r²SCAN gives CdPdRh2O6 in Cmmm, orthorhombic a mean interband ε2 from 800 to 2500 nm of 8.0.
r2SCAN+rVV10 gives RbBiMnSe3 in P2_1/m, monoclinic an electron mass (along b) of 0.25 m_e, an electron mass (at 10° from [101]) of 0.91 m_e and an electron mass (at 7° from [10−1]) of 4.8 m_e.